Relaxed structures from a DFT study of the gas-phase protolysis Zr(CH3O)3Cl + CH3OH → Zr(CH3O)4 + HCl

They can include metastable forms and fragments. Learned potentials proposed many of the starting structures.

The reactants' complex (4 C, 1 Cl, 13 H, 4 O and 1 Zr atoms, singlet), relaxed in ωB97X-D3(BJ):
23
pbc="F F F"
Zr 0.277 0.024 0.615
C 0.098 -2.199 -1.633
H -0.609 -2.038 -2.466
H 0.116 -3.279 -1.403
H 1.107 -1.903 -1.975
O -0.293 -1.466 -0.504
C 3.427 0.419 -0.2
H 3.801 -0.31 -0.94
H 3.918 0.218 0.768
H 3.713 1.431 -0.536
O 2.039 0.318 -0.071
C -0.544 2.904 -0.552
H 0.468 3.089 -0.956
H -0.802 3.736 0.127
H -1.259 2.916 -1.394
O -0.603 1.682 0.127
Cl 0.996 -0.498 2.901
C -2.919 -0.85 1.083
H -3.078 -0.137 0.264
H -2.792 -1.859 0.664
H -3.778 -0.815 1.769
O -1.729 -0.429 1.761
H -1.552 -0.955 2.552
